First-principles data

| compound | symmetry | case | theory | result |
|---|---|---|---|---|
| rhombohedral CdGeO3 | R-3c, #167 | - | MACE-MPA-0 (machine-learned potential) | minimum optical phonon frequency ω_min at the Γ point (imaginary modes negative) 35.56 cm^-1 |
| orthorhombic intermetallic NbW | Cmmm, #65 | pressure: 9 GPa | PET-OMat-S (machine-learned potential) | minimum optical phonon frequency ω_min at the Γ point (imaginary modes negative) 159.3 cm^-1 |
| cubic hafnium cobalt iridium antimonide Hf4CoIr3Sb4 | P-43m, #215 | - | MACE-MPA-0 (machine-learned potential) | minimum optical phonon frequency ω_min at the Γ point (imaginary modes negative) 81.63 cm^-1 |
| hexagonal chromium niobium nitride Cr2Nb3N5 | P-6m2, #187 | - | PET-OMat-S (machine-learned potential) | minimum optical phonon frequency ω_min at the Γ point (imaginary modes negative) 92.82 cm^-1 |
| rhombohedral ordered In0.4Al0.6P0.8As0.2 | R3m, #160 | at the lattice parameters of Ga2Al3P4As | r2SCAN | minimum optical phonon frequency ω_min at the Γ point (imaginary modes negative) 39.14 cm^-1; mean electronic dielectric constant ε_∞ 8.078; long-wavelength refractive index n_∞ averaged over polarisation directions 2.842; birefringence Δn (n_e − n_o) 0.040 |
| ScBiO2Te | I4mm | -1% biaxial strain in the (110) plane | PBEsol | minimum optical phonon frequency ω_min at the Γ point (imaginary modes negative) 58.70 cm^-1 |
| orthorhombic lead scandium niobium oxide Pb2ScNbO6 | Amm2, #38 | - | PBEsol | minimum optical phonon frequency ω_min at the Γ point (imaginary modes negative) 45.15 cm^-1 |
| NiO | - | sheet, +1% biaxial strain in its plane | PBE | minimum optical phonon frequency ω_min at the Γ point (imaginary modes negative) 255.9 cm^-1 |